scandium aluminum gallium oxide (Sc₂AlGaO₆) (Cm), (010) in-plane biaxial strain of +1.2% / GGA-PBE / maximum distance from Ga to its first-shell neighbors: 1.959 Å / ε⊥ (normal to the (010) plane): -0.588 %
InGa3Al2N6 (Cm), +1.5% biaxial strain in the (010) plane / GGA-PBEsol / maximum distance from Ga to its first-shell neighbors: 2.007 Å / ε⊥ (normal to the (010) plane): -0.934 %